Simulation summary

[DFT-PBEsol] Cd3In2SnO8 [Cm], (010)-plane biaxial strain: -0.8%: longest distance from Cd to its first shell of neighbours = 2.246 Å, strain normal to the (010) plane = 1.016 %
[DFT-r2SCAN] Cd3Mg4O7 [Imm2], +0.5% uniaxial strain along [010]: longest distance from Cd to its first shell of neighbours = 2.221 Å, mean transverse strain = -0.183 %
[DFT-PBEsol] CdHfSi2O7 [C2], (100)-plane biaxial strain: -1.6%: longest distance from Cd to its first shell of neighbours = 2.253 Å, strain normal to the (100) plane = 1.579 %
[DFT-r2SCAN] Pb3Cd2Se5 [C2/m], (001)-plane biaxial strain: -2%: longest distance from Cd to its first shell of neighbours = 3.006 Å, strain normal to the (001) plane = 1.521 %
[DFT (LDA)] CoCdSb2S2 [Pm], -2% biaxial strain in the (001) plane: longest distance from Cd to its first shell of neighbours = 2.869 Å, strain normal to the (001) plane = 1.667 %
[DFT-PBE] MgCdZn2S4 [Pm], -1.5% biaxial strain in the (001) plane: longest distance from Cd to its first shell of neighbours = 2.549 Å, strain normal to the (001) plane = 1.279 %
[DFT-PBEsol] Cd3PSb [Pmm2], (001)-plane biaxial strain: +0.5%: longest distance from Cd to its first shell of neighbours = 3.490 Å, strain normal to the (001) plane = -0.548 %
[PBE+D3(BJ)] CdPTe3 [C2/m], uniaxial strain ∥ [100]: -2.25%: longest distance from Cd to its first shell of neighbours = 3.004 Å
[DFT-PBE] CdZn11 [Pmm2]: longest distance from Cd to its first shell of neighbours = 2.981 Å
[DFT-PBEsol] CdTiH3F3 [Pmmm]: longest distance from Cd to its first shell of neighbours = 1.910 Å
[DFT-PBEsol] MgCd2Zn3O6 [Cm], uniaxial strain ∥ [001]: -1.5%: longest distance from Cd to its first shell of neighbours = 2.188 Å, mean transverse strain = 0.608 %
[DFT-PBE] Cd2Zn3Se4Te [Imm2], -3% biaxial strain in the (001) plane: longest distance from Cd to its first shell of neighbours = 2.803 Å, strain normal to the (001) plane = 3.565 %
[DFT (LDA)] Cd3Ga2SnO8 [Cm], (001)-plane biaxial strain: -1.2%: longest distance from Cd to its first shell of neighbours = 2.656 Å, strain normal to the (001) plane = 1.599 %
[DFT-PBE] ordered Cd0.25Hg0.25Zn0.5Te [Cm], uniaxial strain ∥ [010]: +1%: longest distance from Cd to its first shell of neighbours = 2.849 Å, mean transverse strain = -0.295 %
[DFT-PBEsol] CdMnTe2 [Cm], uniaxial strain ∥ [010]: +0.75%: longest distance from Cd to its first shell of neighbours = 2.802 Å, mean transverse strain = -0.278 %
[DFT-r2SCAN] Cd4HgTe5 [Imm2], +1% uniaxial strain along [100]: longest distance from Cd to its first shell of neighbours = 2.846 Å, mean transverse strain = -0.338 %
[DFT-PBEsol] Mg3CdHgSSe4 [Pm], -1.2% biaxial strain in the (001) plane: longest distance from Cd to its first shell of neighbours = 2.633 Å, strain normal to the (001) plane = 1.094 %
[r2SCAN+D3(BJ)] CdSn3O4 [Pmm2], pressure: 4.5 GPa: longest distance from Cd to its first shell of neighbours = 2.322 Å, change in volume = -7.953 %
[DFT-PBE] Ag2Cd [Immm], (001)-plane biaxial strain: +2.4%: longest distance from Cd to its first shell of neighbours = 3.121 Å, strain normal to the (001) plane = -2.059 %
[DFT-PBEsol] Mg2CdO3 [C2/m], (100)-plane biaxial strain: +1.5%: longest distance from Cd to its first shell of neighbours = 2.366 Å, strain normal to the (100) plane = -1.215 %
[DFT-r2SCAN] Cd6Se5Te [Cm], (010)-plane biaxial strain: +0.75%: longest distance from Cd to its first shell of neighbours = 2.829 Å, strain normal to the (010) plane = -0.812 %
[DFT-PBEsol] PbCd2S3 [Cc], -2.4% uniaxial strain along [010]: longest distance from Cd to its first shell of neighbours = 2.545 Å, mean transverse strain = 1.234 %
[DFT-PBE] ordered CdS0.75Se0.25 [Pmm2]: longest distance from Cd to its first shell of neighbours = 2.668 Å
[DFT-PBE] MgCd2ZnTe4 [Cm], -2% biaxial strain in the (001) plane: longest distance from Cd to its first shell of neighbours = 2.838 Å, strain normal to the (001) plane = 2.107 %
[DFT-PBEsol] CdZnW2O8 [P2], +2% uniaxial strain along [010]: longest distance from Cd to its first shell of neighbours = 2.360 Å, mean transverse strain = -0.573 %
[DFT-PBEsol] CdZn3O4 [Cm], -2% biaxial strain in the (100) plane: longest distance from Cd to its first shell of neighbours = 2.170 Å, strain normal to the (100) plane = 2.141 %
[DFT-r2SCAN] ordered Cd0.75Zn0.25Se0.5Te0.5 [Cm], uniaxial strain ∥ [001]: -3%: longest distance from Cd to its first shell of neighbours = 2.825 Å, mean transverse strain = 1.053 %
[DFT-r2SCAN] Mg2Cd2ZnHgTe6 [C2], (100)-plane biaxial strain: -1%: longest distance from Cd to its first shell of neighbours = 2.832 Å, strain normal to the (100) plane = 1.285 %
[DFT (LDA)] ordered Mg0.25Cd0.25Zn0.5O [Pm], uniaxial strain ∥ [001]: +2%: longest distance from Cd to its first shell of neighbours = 2.194 Å, mean transverse strain = -0.785 %
[DFT (LDA)] CdSb [Pbca], (001)-plane biaxial strain: -1.5%: longest distance from Cd to its first shell of neighbours = 3.001 Å, strain normal to the (001) plane = 1.333 %
[DFT-r2SCAN] CdGeAs2 [Aem2]: longest distance from Cd to its first shell of neighbours = 2.690 Å
[DFT-PBEsol] Mg5CdO6 [C2/m], -0.75% biaxial strain in the (001) plane: longest distance from Cd to its first shell of neighbours = 2.280 Å, strain normal to the (001) plane = 0.388 %